Computed values

compound  space group  method  magnetic moment per atom [μB per atom]
CoFe$_4$GaO$_8$  R3m, No. 160  r²SCAN+U  1.1